Q: What does r2SCAN+D3(BJ) give for Cs$_2$I$_6$KLa (Fm$\bar{3}$m)?
A: The mean electronic relative permittivity is 3.026, the long-wavelength refractive index (mean over directions) is 1.740 and the birefringence (extraordinary less ordinary index) is 0.000.

Q: What does r2SCAN give for Br$_4$Cl$_2$Rb$_2$Zr (C2/m) (+2% axial strain in the [010] direction)?
A: The mean electronic relative permittivity is 3.124 and the long-wavelength refractive index (mean over directions) is 1.768.

Q: What does r2SCAN+D3(BJ)-ATM give for CdO$_{16}$W$_4$Zn$_3$ (P2) (+2% (100) biaxial strain)?
A: The mean electronic relative permittivity is 4.719 and the long-wavelength refractive index (mean over directions) is 2.172.

Task: estimate the LDA result for O$_6$PdSr$_2$Zr (Fm$\bar{3}$m).
Answer: mean electronic relative permittivity 6.142, long-wavelength refractive index (mean over directions) 2.478 and birefringence (extraordinary less ordinary index) 0.000